Computed values

With r2SCAN+rVV10, we obtain for ordered Ga₀.₅Al₀.₅Bi [R3m] a distance between the nearest aluminum and bismuth atoms of 2.74 angstrom and a distance between the nearest gallium and bismuth atoms of 2.74 angstrom.